Calculated properties

PBEsol gives randomly distributed Al_Pd substitutional defects in PdAl [No. 198] (6.2 per 100 lattice sites, or 12% of the Pd sites) a minimum interatomic distance r_min for Pd-Pd pairs of 2.88 angstrom, a closest Pd···Al contact of 2.46 angstrom and a minimum interatomic distance r_min for Al-Al pairs of 2.60 angstrom.